First-principles data

crystal & space group & case & method & remark & E_form [eV per atom] & experimental value \\
\hline
TiTaC2 & No. 123 & - & r2SCAN & - & -0.90 & - \\
Te0.778Si2.222N4 & No. 1 & chemically disordered alloy & r2SCAN & The cell didn't keep the structure that is given, since its atoms moved up to 2.0 Å from their sites and the atoms of one kind of site moved 0.86 Å together, so its values are those of a distorted form & -0.52 & - \\
Ga2GeO5 & Pnnm & - & r2SCAN & - & -1.97 & - \\
KUBr6 & No. 9 & - & r²SCAN+rVV10 & - & -1.58 & - \\
SrBi2O4 & No. 12 & - & r²SCAN+rVV10 & - & -1.90 & - \\
manganese(II) metasilicate & No. 15 & - & r²SCAN+U & - & -2.71 & MnSiO3 (P-1): formation enthalpy -315.7 kcal/mol, or -2.738 eV/atom (298 K, crystalline) \\
tungsten hemicarbide & No. 58 & - & r2SCAN & - & 0.00 & W2C (phase not stated): formation enthalpy -0.091064 eV/atom (298 K) \\
Ca0.257Pb0.743Te & No. 225 & chemically disordered alloy & r²SCAN+rVV10 & - & -0.85 & - \\